Computed values

DFT (r2SCAN) gives TaW2 in Cmmm, #65 a ΔE_f of -0.10 eV/atom.